When the Tc<sub>Sn</sub> defect in tetragonal rutile SnO<sub>2</sub> (charge 0, spin 3/2, about D2h symmetry, nucleus: Sn with 6 O at 2.06 to 2.07 Å, 3.71 Å from the atom with the most spin, mean of 4 alike, the lower in isotropic coupling's size of 2 such) is calculated with DD-PBE0 on HSE06 geometries (remark: the isotropic part lacks core polarization), the isotropic ¹¹⁹Sn hyperfine coupling a is -28.9 MHz and the axial ¹¹⁹Sn hyperfine coupling b (A∥ = a + 2b) is -1.71 MHz.